aqueous half-reaction [Sn(H2PO4)(OH)3(H2O)2] + 2 H⁺ + 2 e⁻ ⇌ [Sn(HPO4)(H2O)3] + 2 H2O, ligand, in any protonation state: phosphate
functional: r2SCAN-D4/SMD//B3LYP-D4 with 12 explicit outer waters
remark: the method's mean absolute error on like measurements is 0.30 V
standard reduction potential E° versus the standard hydrogen electrode: 0.11 V

half-reaction [Au(OH)$_2$(H$_2$O)$_2$]⁺(aq) + 2 e⁻ → [Au(OH)$_2$]⁻(aq) + 2 H$_2$O
functional: ωB97M-V/SMD//B3LYP-D4 with no outer waters and a literature proton hydration energy
remark: this method missed its lab check; the method's mean absolute error on like measurements is 0.49 V
standard reduction potential E° versus the standard hydrogen electrode: 1.27 V

the aqueous half-reaction [Mo(OH)3(H2O)3]⁺ + H⁺ + e⁻ ⇌ [Mo(OH)2(H2O)4]⁺
functional: r2SCAN-D4/SMD//B3LYP-D4 with 12 explicit outer waters
remark: the method's mean absolute error on like measurements is 0.30 V
standard reduction potential E° versus the standard hydrogen electrode: -0.22 V

aqueous half-reaction [CuF3(H2O)3]⁻ + e⁻ ⇌ [CuF3]²⁻ + 3 H2O
functional: r2SCAN-D4/SMD//B3LYP-D4 with 12 explicit outer waters
remark: the method's mean absolute error on like measurements is 0.30 V; a species may have a lower form
standard reduction potential E° versus the standard hydrogen electrode: -0.31 V

the aqueous half-reaction [MoO2F3(H2O)]⁻ + H⁺ + e⁻ ⇌ [MoOF3(OH)(H2O)]⁻
functional: r2SCAN-D4/SMD//B3LYP-D4 with 12 explicit outer waters
remark: the method's mean absolute error on like measurements is 0.30 V
standard reduction potential E° versus the standard hydrogen electrode: -0.17 V

the aqueous half-reaction [MoO3F2(H2O)]²⁻ + e⁻ ⇌ [MoO2F2(OH)2]³⁻
functional: LC-ωPBE-D3(BJ)/SMD//B3LYP-D4 with no outer waters and a literature proton hydration energy
remark: the same calculation in ωB97M-V/SMD missed its lab check; the method's mean absolute error on like measurements is 0.44 V
standard reduction potential E° versus the standard hydrogen electrode: -1.37 V

half-reaction [Pd(OH)$_3$(H$_2$O)$_3$]⁺(aq) + 2 e⁻ → [Pd(OH)$_3$(H$_2$O)]⁻(aq) + 2 H$_2$O
functional: LC-ωPBE-D3(BJ)/SMD//B3LYP-D4 with no outer waters and a literature proton hydration energy
remark: the same calculation in ωB97M-V/SMD missed its lab check; the method's mean absolute error on like measurements is 0.44 V
standard reduction potential E° versus the standard hydrogen electrode: 1.26 V

half-reaction [SnF$_3$(OH)$_2$(H$_2$O)]⁻(aq) + 2 H⁺(aq) + 2 e⁻ → [SnF$_3$]⁻(aq) + 3 H$_2$O
functional: ωB97M-V/SMD//B3LYP-D4 with 12 explicit outer waters
remark: the method's mean absolute error on like measurements is 0.19 V
standard reduction potential E° versus the standard hydrogen electrode: 0.15 V

aqueous half-reaction [MoO3Cl]⁻ + 2 H2O + H⁺ + e⁻ ⇌ [MoOCl(OH)3(H2O)]⁻
functional: ωB97M-V/SMD//B3LYP-D4 with 12 explicit outer waters
remark: the method's mean absolute error on like measurements is 0.19 V
standard reduction potential E° versus the standard hydrogen electrode: 0.44 V

the aqueous half-reaction [Ce(OH)4(H2O)2] + H⁺ + e⁻ ⇌ [Ce(OH)3(H2O)3]
functional: LC-ωPBE-D3(BJ)/SMD//B3LYP-D4 with no outer waters
remark: the same calculation in ωB97M-V/SMD missed its lab check; the method's mean absolute error on like measurements is 0.44 V
standard reduction potential E° versus the standard hydrogen electrode: 1.29 V

aqueous half-reaction [Cu(C2H7NO)2(H2O)2]²⁺ + e⁻ ⇌ [Cu(C2H7NO)2]⁺ + 2 H2O, ligand, in any protonation state: ethanolamine
functional: ωB97M-V/SMD//B3LYP-D4 with no outer waters and a literature proton hydration energy
remark: this method missed its lab check; the method's mean absolute error on like measurements is 0.49 V
standard reduction potential E° versus the standard hydrogen electrode: 0.50 V

aqueous half-reaction [Fe(C6H5O7)(H2O)3] + e⁻ ⇌ [Fe(C6H5O7)(H2O)3]⁻, ligand, in any protonation state: citrate
functional: ωB97M-V/SMD//B3LYP-D4 with 12 explicit outer waters
remark: the method's mean absolute error on like measurements is 0.19 V
standard reduction potential E° versus the standard hydrogen electrode: 0.69 V

aqueous half-reaction [Cu(CH4N2S)(H2O)5]²⁺ + e⁻ ⇌ [Cu(CH4N2S)(H2O)3]⁺ + 2 H2O, ligand, in any protonation state: thiourea
functional: LC-ωPBE-D3(BJ)/SMD//B3LYP-D4 with no outer waters and a literature proton hydration energy
remark: the same calculation in ωB97M-V/SMD missed its lab check; the method's mean absolute error on like measurements is 0.44 V; a structure keeps a stray imaginary mode
standard reduction potential E° versus the standard hydrogen electrode: 1.07 V

aqueous half-reaction [Pd(OH)4(H2O)2] + 2 e⁻ ⇌ [Pd(OH)4]²⁻ + 2 H2O
functional: ωB97M-V/C-PCM//B3LYP-D4 with no outer waters and a literature proton hydration energy
remark: the same calculation in ωB97M-V/SMD missed its lab check
standard reduction potential E° versus the standard hydrogen electrode: 0.83 V

the aqueous half-reaction [Cu(C2F3O2)(H2O)5]⁺ + e⁻ ⇌ [Cu(C2F3O2)(H2O)3] + 2 H2O, ligand, in any protonation state: trifluoroacetate
functional: ωB97M-V/SMD//B3LYP-D4 with no outer waters and a literature proton hydration energy
remark: this method missed its lab check; the method's mean absolute error on like measurements is 0.49 V
standard reduction potential E° versus the standard hydrogen electrode: 0.52 V

aqueous half-reaction [CrO2Cl2(OH)]⁻ + H2O + 3 H⁺ + 3 e⁻ ⇌ [CrCl2(OH)2(H2O)2]⁻
functional: r2SCAN-D4/SMD//B3LYP-D4 with no outer waters
remark: the same calculation in ωB97M-V/SMD missed its lab check; the method's mean absolute error on like measurements is 0.26 V
standard reduction potential E° versus the standard hydrogen electrode: 0.91 V

aqueous half-reaction [VF(H2O)5]²⁺ + e⁻ ⇌ [VF(H2O)5]⁺
functional: LC-ωPBE-D3(BJ)/SMD//B3LYP-D4 with no outer waters and a literature proton hydration energy
remark: the same calculation in ωB97M-V/SMD missed its lab check; the method's mean absolute error on like measurements is 0.44 V
standard reduction potential E° versus the standard hydrogen electrode: -0.09 V

aqueous half-reaction [MoOF2(OH)2]⁻ + H2O + e⁻ ⇌ [MoF2(OH)4]²⁻
functional: r2SCAN-D4/SMD//B3LYP-D4 with 12 explicit outer waters
remark: the method's mean absolute error on like measurements is 0.30 V
standard reduction potential E° versus the standard hydrogen electrode: -0.91 V

aqueous half-reaction [VO3Cl]²⁻ + H2O + H⁺ + e⁻ ⇌ [VOCl(OH)3]²⁻
functional: PBE0-D3(BJ)/SMD//B3LYP-D4 with no outer waters
remark: the same calculation in ωB97M-V/SMD missed its lab check; the method's mean absolute error on like measurements is 0.38 V
standard reduction potential E° versus the standard hydrogen electrode: 0.42 V

aqueous half-reaction [Co(NH3)6]³⁺ + e⁻ ⇌ [Co(NH3)6]²⁺
functional: ωB97M-V/SMD//B3LYP-D4 with no outer waters and a literature proton hydration energy
remark: this method missed its lab check; the method's mean absolute error on like measurements is 0.49 V
standard reduction potential E° versus the standard hydrogen electrode: 0.59 V

aqueous half-reaction [VO2F2]⁻ + H2O + H⁺ + e⁻ ⇌ [VOF2(OH)(H2O)]⁻
functional: ωB97M-V/SMD//B3LYP-D4 with no outer waters
remark: this method missed its lab check; the method's mean absolute error on like measurements is 0.49 V
standard reduction potential E° versus the standard hydrogen electrode: 0.64 V

aqueous half-reaction [Ru(C2H4NO2)(H2O)4]²⁺ + e⁻ ⇌ [Ru(C2H4NO2)(H2O)4]⁺, ligand, in any protonation state: glycinate
functional: ωB97M-V/SMD//B3LYP-D4 with 12 explicit outer waters
remark: the method's mean absolute error on like measurements is 0.19 V
standard reduction potential E° versus the standard hydrogen electrode: 0.21 V

aqueous half-reaction [Co(C5H7O2)(H2O)4]²⁺ + e⁻ ⇌ [Co(C5H7O2)(H2O)4]⁺, ligand, in any protonation state: acetylacetonate
functional: ωB97M-V/C-PCM//B3LYP-D4 with no outer waters and a literature proton hydration energy
remark: the same calculation in ωB97M-V/SMD missed its lab check; a ligand is largely a radical, so the oxidation state is only formal
standard reduction potential E° versus the standard hydrogen electrode: 1.78 V

aqueous half-reaction [CuO(H2O)4]⁺ + H2O + H⁺ + e⁻ ⇌ [Cu(OH)(H2O)5]⁺
functional: ωB97M-V/C-PCM//B3LYP-D4 with no outer waters
remark: the same calculation in ωB97M-V/SMD missed its lab check
standard reduction potential E° versus the standard hydrogen electrode: 2.45 V